We ran r2SCAN shifted to the HSE06 gap on RbIO2F2 in Pca21 and found that its long-wavelength limit of the optical refractive index n_∞ is 1.67, its ε_∞ is 2.80, its refractive index at 589 nm is 1.70, its Δn (long-wavelength limit) is 0.030, its Δn(589 nm) is 0.036 and its Abbe number is 35.
We ran r2SCAN on Sr2Ag3Sn in Cm and found that its electron occupation of the 4d subshell per silver atom is 9.9, its centroid of the occupied Ag 4d PDOS (E_F = 0) is -4.82 eV, its electron occupation of the 5s subshell per tin atom is 1.7, its centroid of the occupied Sn 5s PDOS (E_F = 0) is -7.23 eV, its electron occupation of the 5p subshell per tin atom is 3.9 and its centroid of the occupied Sn 5p PDOS (E_F = 0) is -1.89 eV.
When BaCuAuP in P4/nmm is calculated with r2SCAN, the absolute value of the nuclear quadrupole coupling constant of copper is 8.05 MHz, the maximum copper nuclear quadrupole resonance (NQR) frequency is 4.02 MHz, the principal component of the electric field gradient at the phosphorus site is -1.27 ×10²¹ V/m² and the phosphorus electric field gradient (EFG) asymmetry parameter is 0.00.
When Bi2WO6 in P42/mnm is calculated with r2SCAN, the pressure coefficient of the band gap dE_g/dP is -25.5 meV/GPa, the calculated bandgap volume deformation potential α_V is 3.86 eV, the calculated direct-gap volume deformation potential a_V is 3.08 eV and the bulk modulus B is 152 GPa.
We ran r2SCAN+rVV10 on C7H7BrO2 in P21 and found that its energy spacing of the two uppermost valence bands is 0.00 eV.
When ScHfCo2 in P4/mmm is calculated with r2SCAN, the L* (CIELAB colour) is 73, the a* is -2, the b* coordinate in CIELAB colour space is -4 and the CIELAB chroma C* is 5.
We ran r2SCAN on Y3SeS2 in Immm and found that its real part of the dielectric constant at a wavelength of 633 nm is -7.0 and its Im(ε) at 633 nm is 2.2.
When BiCrUO6 in P-31c is calculated with HSE06, the calculated direct band gap is 3.05 eV and the calculated SOC-corrected band gap is 2.85 eV.
We ran r2SCAN+rVV10 on UCl2F2 in C2/m and found that its electron occupation of the 2p subshell per fluorine atom is 5.3 and its centroid of the occupied F 2p PDOS (E_VBM = 0) is -5.57 eV.
When ordered CaZn2In1.5Al0.5 in P-4m2 is calculated with r2SCAN, the ⟨V_Bader⟩(Ca) is 15.4 Å³, the ⟨V_Bader⟩(Zn) is 21.2 Å³, the ⟨V_Bader⟩(In) is 27.5 Å³ and the ⟨V_Bader⟩(Al) is 18.1 Å³.
When BaAu2ZnIn in I-4m2 is calculated with r2SCAN, the absolute value of the nuclear quadrupole coupling constant of zinc is 3.82 MHz, the maximum zinc nuclear quadrupole resonance (NQR) frequency is 1.14 MHz, the principal component of the electric field gradient at the indium site is -6.64 ×10²¹ V/m², the indium electric field gradient (EFG) asymmetry parameter is 0.00, the absolute value of the nuclear quadrupole coupling constant of indium is 124 MHz and the maximum indium nuclear quadrupole resonance (NQR) frequency is 20.7 MHz.
When CdMnIn4S8 in P-4 is calculated with r2SCAN+rVV10, the energy separation to the next valence band of the same spin is 0.00 eV.